First-principles data

Compound	Symmetry	System	Method	Remark	Result
Q³ α-cristobalite SiO$_{2}$(101) surface (4.9 SiOH nm⁻²)	-	band of the bend of OH bonded to Si (the 3rd highest in wavenumber of 3 such; one mode per cell) at the reacting site before the step Ge-O-H* + Hf(NMe2)4 → Ge-O-Hf(NMe2)3* + HNMe2 (earlier: GeCl4 binds at O-H and loses Cl as HCl, then H2O replaces the grafted group's Cl with OH, releasing HCl (three times)), 1.6 nm² per periodic cell	GGA-PBEsol	not checked against measurements; rough, from few k-points	infrared band strength per cell, summed over the two in-plane axes 61 km/mol
amorphous HfO$_{2}$ with a surface OH density of 6.7 nm⁻²	-	band of the umbrella of CH3 bonded to Si (3 modes per cell) at the reacting site after the step O-H* + SiMe3(NMe2) → O-SiMe3* + HNMe2, 1.2 nm² per periodic cell	r2SCAN+rVV10	not checked against measurements; one small patch, and a learned potential made the glass; the product may have lower forms	IR intensity per cell with the field normal to the surface 35 km/mol
cubic ordered Ga$_{0.75}$Al$_{0.25}$P	P$\bar{4}$3m	vanadium-on-Al substitution, atomically ordered alloy, each species in equilibrium with its pure elemental phase	rev-vdW-DF2 with HSE06 band edges	not checked against measurements	formation energy with the Fermi level at midgap 1.65 eV; stable charge state q at midgap E$_{F}$ 0.00 e
Mg at the Σ7 (0001) twist grain boundary in hcp Ru	-	substituting for Ru, 2.26 solute atoms per nm²	PBEsol + Landauer transport	the same calculation in r2SCAN missed its lab check on pure metals' clean boundaries; may not be converged	segregation-induced change in GB specific resistance 0.204 fΩ m²; RA 0.829 fΩ m²; electron reflection coefficient R (mean) 58.2 %; Landauer conductance per unit area 0.7016 ×10¹⁵ S/m²
hydroxylated α-Al2O3(0001), with 15.3 bridging OH per nm²	-	reaction O-H* + InMe2(dmp) → O-InMe(dmp)* + CH4 (first ligand exchange; dmp = 3-dimethylaminopropyl), 1.37 nm² cell	HSE06-D3(BJ)//r2SCAN+rVV10	not checked against measurements; a bond of the adsorbed molecule has already changed	pre-reaction adsorption energy (negative = energetically favorable) -1.24 eV
monoclinic ZrO$_{2}$	-	Se-on-O substitution ($\mathrm{Se_{O}}$), charge -1, spin 1/2, on the O site with 3 Zr at a mean 2.09 Å, about C1 symmetry, nucleus: Zr with 7 O at 2.04 to 2.34 Å and 1 Se at 3.42 Å, 4.03 Å from the atom with the most spin	DD-PBE0 on HSE06 geometries	hardly checked against measurements for such a metal; much of the isotropic part may be the PAW potential's error; the isotropic part is numerically unsure by about 3 MHz; the orbital term is left out, and may be large; the isotropic part lacks core polarization	⁹¹Zr isotropic hyperfine coupling constant 3.51 MHz
wurtzite GaN	P63mc	F on N's site next to S on N's site, in its lowest form at each charge	HSE	not checked against measurements	algebraically smallest eigenvalue of P$_{ij}$, the elastic dipole tensor, in the +1 charge state with E$_{F}$ at the valence-band edge (positive if the crystal expands) 14.8 eV; median eigenvalue of P$_{ij}$ for q = +1 and E$_{F}$ = E$_{v}$ (positive = lattice expansion) 23.8 eV; largest elastic dipole eigenvalue at charge +1, Fermi energy at the valence-band maximum (positive if the lattice expands) 30.8 eV
CH$_{3}$C(CH)OH* → CH$_{3}$C(CH)O* + H* on Co/Si-terminated CoSi$_{2}$(110)	-	-	rev-vdW-DF2	this method missed its lab check	activation energy (E$_{a}$) relative to the adsorbed reactant state 0.42 eV